{"compound": "BaPdZnSb2", "space_group": "P4/nmm", "method": "HSE", "density of states within about 0.2 eV of the Fermi level [states/eV per atom]": 0.271}
{"compound": "TaW", "space_group": "P4/nmm", "system": "Pb_Ta defect, 1 in 16", "method": "r2SCAN+SOC", "density of states within about 0.4 eV of the Fermi level [states/eV per atom]": 0.680}
{"compound": "HfZrCoAs (001)", "space_group": "P2_1/m", "system": "14.0 Å film", "method": "HSE", "remark": "doubtful: it includes the strain energy of another functional's geometry", "surface energy [J/m²]": 1.9}
{"compound": "WSSe", "space_group": "Pmma", "system": "two-dimensional structure, 2 layers", "method": "rev-vdW-DF2", "electron affinity [eV]": 3.9}